{"compound": "gas-phase reaction Cu(dmp) → Cu + dmp", "system": "dmp: 3-dimethylaminopropyl", "method": "PBE0-D3(BJ)", "d_reactant(Cu-C), leaving ligand [angstrom]": 1.921, "d_reactant(Cu-N), leaving ligand [angstrom]": 2.207, "total Wiberg-Mayer bond index to the leaving ligand": 0.90, "QTAIM charge of the leaving ligand in the reactant [e]": -0.30, "electronic bond dissociation energy without fragment relaxation [kJ/mol]": 274}
{"compound": "the gas-phase reaction Cu(dmp)2 → Cu(dmp) + dmp", "system": "dmp: 3-dimethylaminopropyl", "method": "PBE0-D3(BJ)", "d_reactant(Cu-C), leaving ligand [angstrom]": 1.993, "d_reactant(Cu-N), leaving ligand [angstrom]": 2.198, "total Wiberg-Mayer bond index to the leaving ligand": 0.68, "QTAIM charge of the leaving ligand in the reactant [e]": -0.39, "electronic bond dissociation energy without fragment relaxation [kJ/mol]": 284}
{"compound": "gas-phase reaction Cu(nacnac)(C2H4) → Cu(nacnac) + C2H4", "system": "nacnac: N,N'-dimethyl-2,4-pentanediiminato", "method": "PBE0-D3(BJ)", "d_reactant(Cu-C), leaving ligand [angstrom]": 1.969, "total Wiberg-Mayer bond index to the leaving ligand": 0.81, "QTAIM charge of the leaving ligand in the reactant [e]": -0.16, "electronic bond dissociation energy without fragment relaxation [kJ/mol]": 204}